First-principles data

With PET-OMat-S (machine-learned potential), we obtain for tetragonal Ti$_2$TaNbRu$_4$ (P4/mmm) a VRH shear modulus G of 71.23 GPa, a VRH-averaged elastic modulus E of 192.8 GPa, an elastic stiffness constant C$_{11}$ of 319.7 GPa, an elastic stiffness constant C$_{12}$ of 160.8 GPa, an elastic stiffness constant C$_{13}$ of 180.4 GPa and an elastic stiffness constant C$_{33}$ of 293.2 GPa.